Simulation summary

S on the Si site at the (114)[1-10] symmetric tilt grain boundary in C11b WSi2, substituting for Si 3.5 Å from the boundary plane, one solute atom per 0.82 nm²; r²SCAN (remark: not checked against measurements); segregation energy from a substitutional site in bulk WSi2 (negative if bound): -0.55 eV